{"compound": "C1 Ga1 Mo1 Nb1", "space_group": "P-3m1", "method": "anisotropic Eliashberg theory in r2SCAN", "anisotropic Eliashberg Tc with the r2SCAN functional (incl. SOC correction, if any) [K]": 10.0}
{"compound": "C3 Cr2 Tb2", "space_group": "C2/m", "method": "r2SCAN, for the best-conducting or the mean polarisation", "remark": "above a zero of ε1 at 0.84 eV that is too damped to count", "lowest plasmon energy for the most conductive or the average polarisation [eV]": 13.02}
{"compound": "Fe1 Mg6 O8", "space_group": "Fm-3m", "method": "HSE", "calculated minimum direct band gap [eV]": 1.55}
{"compound": "Rb2TiTeO6", "space_group": "R3", "method": "DD-RSH-CAM with spin-orbit coupling", "calculated E_gap [eV]": 5.96}
{"compound": "Hg1 K2 Sn1 Te4", "space_group": "I-42m", "method": "r2SCAN+rVV10 with the gap of HSE06, with independent particles", "365 nm k value of the film": 1.39, "film RI at 365 nm": 2.74}
{"compound": "Te3 Y2", "space_group": "Fddd", "method": "strained cells' stresses (r2SCAN+rVV10)", "longitudinal modulus used as AMSET input [GPa]": 66}
{"compound": "La2OSe2", "space_group": "P21/c", "method": "r2SCAN+rVV10", "K0 [GPa]": 76}
{"compound": "Cu2 S2 Se2 Si1 Zn1", "space_group": "P1", "system": "temperature: 300", "method": "derived from AMSET without the carriers' screening of phonons (r2SCAN's bands fitted to HSE06's, with spin-orbit coupling), and from the phonons' Boltzmann equation (r2SCAN)", "peak p-type ZT at 600 K with the lattice thermal conductivity scaled from 300 K": 0.299}
{"compound": "Li1 Mo2 O8 Sm1", "space_group": "P1", "method": "HSE", "remark": "4f moments left out", "net magnetic moment μ [Bohr magnetons per atom]": 0.00}
{"compound": "Cu1 Rb2 Ta1 Te4", "space_group": "Fddd", "method": "strained cells' levels (r2SCAN, without spin-orbit coupling)", "electron DP constant [eV]": 0.5}
{"compound": "Sc2SiSe", "space_group": "I41/amd", "system": "temperature: 300, grain: 20", "method": "r2SCAN+rVV10", "remark": "without scattering by electrons; metallic, and in good metals electrons carry most of the heat; the lattice part leaves out scattering by electrons, so may be too high", "lattice thermal conductivity along the most conductive direction at 300 K (BTE, r2SCAN) [W m-1 K-1]": 26.50, "isotopically pure average lattice thermal conductivity at 300 K (r2SCAN, BTE) [W m-1 K-1]": 25.23, "κL along a at 300 K (BTE, r2SCAN) [W m-1 K-1]": 26.50, "phonon thermal conductivity along b at 300 K from r²SCAN Boltzmann transport calculations [W m-1 K-1]": 26.50, "c-axis κ_lat at 300 K from first-principles Boltzmann transport (r²SCAN) [W m-1 K-1]": 18.37}
{"compound": "CsBaBr3", "space_group": "R3c", "method": "PBEsol, with HSE06's band energies", "hole transport relaxation time τh [fs]": 1, "c-axis hole mobility (tetragonal, trigonal or hexagonal crystal) [cm2/V·s]": 0.0, "mobility of holes along the most favourable axis, computed using full matrix elements [cm2/V·s]": 0.0, "abs(S) at nh = 10¹⁸ cm⁻³ (same model) [μV/K]": 700, "HSE06 valence-band density-of-states mass [m₀]": 5.21, "electron mobility perpendicular to the c axis in a tetragonal, trigonal or hexagonal crystal [cm2/V·s]": 22}